| formula | symmetry | functional | result |
|---|---|---|---|
| LaPTe | P2<sub>1</sub>/m, #11 | r²SCAN+rVV10 | unscreened Drude plasma frequency ħω_p 1.76 eV; minimum unscreened plasma energy over polarizations 1.14 eV; position of the lowest plasmon resonance 14.97 eV; total solar absorptance of an opaque surface 64 %; daylight transmittance of a 10 nm film 43 %; width of the energy range where the principal components of Re ε differ in sign 0.00 eV |
| Ca<sub>2</sub>PdCuSb<sub>2</sub> | P-6m2, #187 | r2SCAN meta-GGA | unscreened Drude plasma frequency ħω_p 3.71 eV; minimum unscreened plasma energy over polarizations 0.64 eV; position of the lowest plasmon resonance 1.36 eV; width of the transparency window above the plasmon 0.00 eV; total solar absorptance of an opaque surface 55 %; daylight transmittance of a 10 nm film 35 % |
| LaZn<sub>2</sub>Ge<sub>2</sub> | P4/nmm, #129 | r2SCAN meta-GGA | unscreened Drude plasma frequency ħω_p 4.74 eV; minimum unscreened plasma energy over polarizations 1.62 eV; position of the lowest plasmon resonance 14.19 eV; total solar absorptance of an opaque surface 38 %; daylight transmittance of a 10 nm film 17 %; width of the energy range where the principal components of Re ε differ in sign 0.32 eV |
| Ni<sub>2</sub>As<sub>3</sub> | R-3c, #167 | r2SCAN meta-GGA | unscreened Drude plasma frequency ħω_p 3.65 eV; minimum unscreened plasma energy over polarizations 3.51 eV; position of the lowest plasmon resonance 19.73 eV; −ε<sub>1</sub>/ε<sub>2</sub> at 633 nm 0.07; total solar absorptance of an opaque surface 37 %; daylight transmittance of a 10 nm film 16 % |